Simulation summary

crystal  case  method  remark  result
OH-terminated α-cristobalite SiO2(101) with 4.9 single Si-OH groups per nm²  gain peak (mostly the C-H stretch of CH2 bonded to C and N) in the infrared difference spectrum (after less before, reacting groups only, field normal to the surface, 20 cm-1 line width) of the step O-H* + SiMe3(NEt2) → O-SiMe2(NEt2)* + CH4, supercell cross-section 1.6 nm²  r²SCAN+rVV10  such values missed their lab check in r2SCAN+rVV10; the product may have lower forms  harmonic frequency 2976 1/cm
vacuum-separated HfO2 (111) slab containing 5 cation layers and constructed from the monoclinic structure (space group P21/c)  HCl uptake: 3 per 49 Å² per face  LDA on r²SCAN+rVV10 geometries  not checked against measurements; sensitive to the arrangement of H  absolute vacuum-level difference between the two surfaces 0.00 eV